Formula  Space group  Theory  Remark  Energy of mixing from TiO2 and SnO2 in the P6222 structure [meV/atom]
SnTi2O6  #21  LDA  doubtful: it includes the strain energy of another functional's geometry  -13.87